Simulation summary

| Compound | Case | Method | Remark | Lower bound on log10(r_uptake on Ru(0001) / r_uptake on SiO₂) at 150 °C | Lower bound on log10(r_uptake on Ru(0001) / r_uptake on SiO₂) at 250 °C | Orders of magnitude by which uptake on Ru(0001) is faster than on SiO₂ at 150 °C, upper limit | Orders of magnitude by which uptake on Ru(0001) is faster than on SiO₂ at 250 °C, upper limit |
|---|---|---|---|---|---|---|---|
| bare Ru(0001) versus amorphous SiO2 with 4.1 OH per nm² | initial uptake of tricarbonyl(1,3-cyclohexadiene)ruthenium after the inhibitor (dimethylamino)trimethylsilane (100 Pa; a full layer wherever it stays), precursor at 10 Pa | transition-state theory on r2SCAN+rVV10 (no better than guessing on published processes) | this method missed its lab check on sticking probabilities; first steps on ideal surfaces, not a film's selectivity; one patch of a glass that a learned potential made; the limits are for a further step that takes 1 s or no time; the slab has a lower form; this approach missed its lab check on selectivity; uptake on Ru(0001) is rough; uptake on SiO2 is rough | 23.7 | 18.9 | 53.6 | 43.3 |